Computed values

## ScZrRu (Ima2, No. 46)
r2SCAN results
reflectivity (450 nm): 55 %
reflectivity (550 nm): 53 %
reflectivity (633 nm): 55 %
reflectivity (650 nm): 57 %